{"compound": "PbRhH2F8", "space_group": "C2/m", "method": "r²SCAN+rVV10", "electron DOS effective mass [mₑ]": 11, "N_c at 300 K [cm⁻³]": 9.4e+20, "energy distance to the next-lowest conduction band with the same spin orientation [eV]": 2.00, "effective mass of holes [mₑ]": 2.4, "m_h* (DOS) [mₑ]": 4.7, "effective density of states for holes at T = 300 K [cm⁻³]": 2.5e+20}
{"compound": "Na4Pa3NbN8", "space_group": "R-3m", "method": "r²SCAN", "electron DOS effective mass [mₑ]": 11, "N_c at 300 K [cm⁻³]": 9.6e+20, "energy of the next conduction band above the lowest one [eV]": 0.01, "effective mass of holes [mₑ]": 0.83, "m_h* (DOS) [mₑ]": 1.7, "effective density of states for holes at T = 300 K [cm⁻³]": 5.7e+19}
{"compound": "MgCdTe2", "space_group": "Pmc21", "method": "r²SCAN+rVV10", "electron DOS effective mass [mₑ]": 0.16, "N_c at 300 K [cm⁻³]": 1.6e+18, "energy of the next conduction band above the lowest one [eV]": 0.45, "effective mass of holes [mₑ]": 1.2, "m_h* (DOS) [mₑ]": 1.7, "effective density of states for holes at T = 300 K [cm⁻³]": 5.5e+19}
{"compound": "CsI2", "space_group": "C2/m", "method": "r²SCAN+rVV10", "electron DOS effective mass [mₑ]": 4.6, "N_c at 300 K [cm⁻³]": 2.5e+20, "energy of the next conduction band above the lowest one [eV]": 2.45, "effective mass of holes [mₑ]": 0.39, "m_h* (DOS) [mₑ]": 5.4, "effective density of states for holes at T = 300 K [cm⁻³]": 3.2e+20}
{"compound": "Y3Ga3Al2O12", "space_group": "Ia-3d", "method": "r²SCAN", "electron DOS effective mass [mₑ]": 0.40, "N_c at 300 K [cm⁻³]": 6.4e+18, "energy of the next conduction band above the lowest one [eV]": 0.58, "effective mass of holes [mₑ]": 4.1, "m_h* (DOS) [mₑ]": 6.5, "effective density of states for holes at T = 300 K [cm⁻³]": 4.2e+20}
{"compound": "Ge2OBr2", "space_group": "C2/m", "method": "r²SCAN+rVV10", "electron DOS effective mass [mₑ]": 1.9, "N_c at 300 K [cm⁻³]": 6.8e+19, "energy of the next conduction band above the lowest one [eV]": 0.08, "effective mass of holes [mₑ]": 0.70, "m_h* (DOS) [mₑ]": 1.7, "effective density of states for holes at T = 300 K [cm⁻³]": 5.3e+19}
{"compound": "Cs2ZnPdF6", "space_group": "Fm-3m", "method": "r²SCAN", "electron DOS effective mass [mₑ]": 2.7, "N_c at 300 K [cm⁻³]": 1.1e+20, "energy distance to the next-lowest conduction band with the same spin orientation [eV]": 0.23, "effective mass of holes [mₑ]": 1.3, "m_h* (DOS) [mₑ]": 2.6, "effective density of states for holes at T = 300 K [cm⁻³]": 1e+20}
{"compound": "Rb3ErTm2Te6", "space_group": "C2/m", "method": "r²SCAN+rVV10", "electron DOS effective mass [mₑ]": 1.3, "N_c at 300 K [cm⁻³]": 3.8e+19, "energy of the next conduction band above the lowest one [eV]": 0.30, "effective mass of holes [mₑ]": 0.51, "m_h* (DOS) [mₑ]": 1.1, "effective density of states for holes at T = 300 K [cm⁻³]": 2.7e+19}